Calculated properties

We ran HSE06 hybrid DFT on an Ag-for-Zn substitution (AgZn) in wurtzite ZnO (charge +1, spin 1, about Cs symmetry, nucleus: Zn with 4 O at 1.95 to 2.02 Å, 3.42 Å from the atom with the most spin, mean of 3 alike) (remark: the isotropic part lacks core polarization) and found that its principal ⁶⁷Zn hyperfine value (smallest in size) is -4.27 MHz, its principal ⁶⁷Zn hyperfine value (middle in size) is -4.72 MHz and its principal ⁶⁷Zn hyperfine value (largest in size) is -5.99 MHz.

We ran HSE06 hybrid DFT on Ag on Ga's site in InGaZnO4 [P2/m] (Ga and Zn ordered in rows, charge +1, spin 1/2, about Cs symmetry, nucleus: Zn with 4 O at 1.95 to 1.99 Å, 1.99 Å from the atom with the most spin, mean of 2 alike) (remark: the isotropic part lacks core polarization) and found that its principal ⁶⁷Zn hyperfine value (smallest in size) is -9.74 MHz, its principal ⁶⁷Zn hyperfine value (middle in size) is -14.9 MHz and its principal ⁶⁷Zn hyperfine value (largest in size) is -17.6 MHz.